DFT results

Task: estimate the r2SCAN+D3(BJ) result for a neutral Zr-site vacancy in tetragonal Sc2ZrPd3 (P4/mmm, tetragonal) (24 atoms per supercell).
Answer: density of states N(E) averaged over approximately E_F ± 0.4 eV 0.718 states/eV per atom

Task: estimate the DFT-LDA result for a neutral Sn-site vacancy in cubic PdSnS (P2_13, cubic) (24-atom cell, chemical potentials of the pure elements) (remark: doubtful: it includes the strain energy of another functional's geometry).
Answer: energy of formation 3.33 eV

Q: What does WC give for trigonal RuIr (10-10) (P-3m1, trigonal) (thickness t = 4.7 Å)?
A: The density of states N(E) averaged over approximately E_F ± 0.2 eV is 1.108 states/eV per atom.

Task: estimate the SevenNet-l3i5 (machine-learned potential) result for orthorhombic NbW3Mo2 (Imma, orthorhombic).
Answer: bulk modulus B_0 268 GPa

Task: estimate the r²SCAN result for a neutral Ba-site vacancy in tetragonal BaPt2P2 (I4/mmm, tetragonal) (25 atoms per supercell).
Answer: average outward displacement of the defect's nearest neighbors -0.044 Å and maximum change in position of a host atom 0.223 Å

Q: What does GGA-PBEsol give for a neutral Hf self-interstitial in cubic Hf3TiO8 (P-43m, cubic) (24-atom cell, chemical potentials of the pure elements) (remark: doubtful: two programs disagree under PBEsol)?
A: The energy of formation is 2.98 eV.

Q: What does HSE give for tetragonal Co4NiIn5 (110) (P4/mmm, tetragonal) (thickness t = 6.5 Å) (remark: doubtful)?
A: The workfunction is 4.18 eV.

Q: What does r²SCAN give for an Al dopant on a Cd site in trigonal Na2CdSTe (P3m1, trigonal) (1 of 9 replaced)?
A: The ΔE_sub is 0.96 eV.

Q: What does PET-OMat-S (machine-learned potential) give for hexagonal CoSn8 (10-10) (P-62m, hexagonal) (thickness t = 6.9 Å)?
A: The surface energy γ is 0.23 J m-2.

Q: What does r²SCAN give for the (11-20) surface of PtPd2Au (R-3m) (11.1 Å film)?
A: The surface energy γ is 1.66 J m-2.

Task: estimate the GGA-PBEsol result for orthorhombic Fe2Pt3Al (010) (Cmmm, orthorhombic) (thickness t = 5.8 Å).
Answer: mean distance to the closest neighbouring atom 2.584 Å, distance between the top and bottom atomic planes of the slab 4.114 Å and shortest nearest-neighbor distance 2.570 Å

Task: estimate the HSE result for a P dopant on an O site (next to 2 Ca and 4 Sr) in orthorhombic Sr3CaO4 (Cmmm, orthorhombic) (1 of 16 replaced).
Answer: ΔE_sub 6.23 eV